Calculated properties

DFT-r2SCAN run on (100) surface of TiN, initially bare, where 8.4 N per nm² are each replaced by 2 O, recoil ejection of TiO from the surface, kick along the outward normal to the group TiO as a whole with ligands that it shared with its neighbours, which has 3 Ti-O and 1 O-Ti bonds to the surface and whose Ti lies 0.61 Å below the highest atom, 0.71 nm² cell at 0 K finished: mean Ti–O anchoring bond length, pre-kick = 1.85 Å, bond length d_O–Ti to the substrate before the impulse = 1.83 Å, intragroup Ti-O bond length before the kick = 1.82 Å, Σq_Bader of the group before the kick = 1.01 e, net atomic charge from Bader analysis of the Ti atom about to be kicked = 2.14 e, pre-recoil average Bader net charge of the oxygen atoms bonded to it = -1.17 e